| formula | case | theory | remark | reaction energy for separately adsorbed reactants and products [eV] |
|---|---|---|---|---|
| Langmuir–Hinshelwood step MoF$_{6}$* + BH$_{2}$* → MoF$_{5}$* + BH$_{2}$F* on Mo(110) | - | RPBE//rev-vdW-DF2 | this method puts whole depositions too far uphill; an adsorbed state has a lower form, perhaps behind a barrier | -1.43 |
| the reaction Ru(PF3)* → Ru* + PF3* on Ru(0001) precovered with 5.9 P per nm² | 1.02 nm² cell | rev-vdW-DF2 | this method puts whole depositions too far uphill; the surface itself rearranges; an adsorbed state may be short-lived | 0.23 |